DFT results

Within DFT-HSE06, TiCu2Si [P4/mmm] (remark: doubtful: it relaxed to a cell whose proportions differ from the given one's by over 8%) is found to have an incompressibility of 138 GPa.
HgSnSe [Cmme] (+2% biaxial strain in the (001) plane) was studied in DFT-HSE06, where its near-Fermi-level density of states (DOS, window half-width ≈ 0.2 eV) equals 0.084 states/eV per atom.